the gas-phase dissociation SiF3(Me-amd)⁻ → SiF2(Me-amd)⁻ (rearranged) + F (Me-amd: N,N'-dimethylacetamidinato) was studied in ωB97M-V//ωB97X-D3(BJ) (remark: not checked against measurements; the ion is at best metastable; a dipole-bound anion wouldn't show in this basis), where its ΔE of dissociation at 0 K equals 5.09 eV.